crystal  space group  case  functional  calculated energy band gap [eV]  experimental value
V2ReS6  Cm, No. 8  -0.75% uniaxial strain parallel to [010]  HSEsol+SOC  0.0  -
ScTa5  Cm, No. 8  at a pressure of 1 GPa  OFR2  0.0  -
Lu4Sn3PbO14  R-3m, No. 166  -  r²SCAN  2.5  -
LuGa2Al4P7  Imm2, No. 44  at a pressure of 2 GPa  HLE17  1.8  -
C40 TaSi2  -  biaxially strained by +1.5% in the (0001) plane  r²SCAN  0.0  unstrained TaSi2 (P6222): band gap 0 eV (a metal, no gap)
MnZnS2  P3m1, No. 156  ferromagnetic (0001) planes stacked antiferromagnetically  GGA-PBEsol  0.3  -
Ni4GaSn2Sb  I4/mmm, No. 139  -  r²SCAN  0.0  -
ramsdellite TiO2  Pnma  +1% biaxial strain in the (100) plane  GFN1-xTB (tight binding)  2.0  unstrained TiO2 (phase not stated): band gap 3.04 eV